Calculated properties

formula & system & method & remark & net spin on the atom (in its Voronoi cell) [electrons] \\
\hline
m-hafnium oxide & complex formed by an Y-for-Hf substitution and an In-for-Hf substitution, charge -1, spin 1/2, about C1 symmetry, nucleus: Y with 7 O at 2.17 to 2.34 Å, part of the defect, 4.3 Å from the atom with the most spin & r2SCAN on HSE06 geometries & this charge is never the stable one & 0.002 \\